PBE0 predicts that a neutral missing O atom (v_O) (site 1 of 4) in triclinic Fe1 O4 P1 [#2] (supercell size: 36 atoms) has a calculated max. energy gap near E_F of 3.356 eV, a calculated HOMO-LUMO gap of 3.356 eV, a total spin magnetic moment of the cell of 0.000 μB and a largest single-site spin moment (m_max) of 4.113 μB. DFT (PBEsol) gives tetragonal Cu2 Rh1 Sc1 [#123] a DOS within ~0.4 eV of E_F of 0.215 states/eV per atom. HSE06 hybrid DFT gives Au substituting for Mo in SrMoO4 [C2/c] (1 in 4) a calculated HOMO-LUMO gap of 1.490 eV, a total spin magnetic moment of the cell of 3 μB and a largest single-site spin moment (m_max) of 0.674 μB. vdW-DF-C09 predicts that MgAg8In2 [C2/m] has a DOS within ~0.4 eV of E_F of 0.276 states/eV per atom.